Computed values

1. Cu6SnO8 in Fm-3m, cubic: GGA-PBEsol DOS within ~0.4 eV of E_F 0.438 states/eV per atom
2. Fe3GaGe2 in P6/mmm, hexagonal: r²SCAN (remark: doubtful) mean atomic volume 15 A^3/atom
3. ordered Hg0.6Zn0.4S in I-4m2, tetragonal: Stillinger-Weber (force field) (remark: without LO-TO splitting) top zone-centre optical mode 438 1/cm
4. CO2-III in Cmce: HISS electron effective mass m* 0.71 m₀
5. Mg3Cd2ZnSe6 in P3m1, trigonal: SG4 heat of formation -0.8 eV/atom
6. Ti7FeN2 in Fm-3m, cubic: rMS-RPBEl (remark: not the ground state) DOS within ~0.2 eV of E_F 0.789 states/eV per atom, electron spin polarization in an energy window around E_F 9.31 %, maximum spin magnetic moment on a single atom 2.565 μ_B
7. VNi3Se4 in P-42m, +1% biaxial strain in the (001) plane: HSE calculated band-gap energy 0.0 eV
8. Mn3CoPtNi5 in Pm, monoclinic: GGA-PBEsol avg. NN distance at the Mn site (12 neighbors) 2.533 Å